* EuV(PO4)2 [C2/m]: r2SCAN+U DOS at E_F 0.70 per eV per atom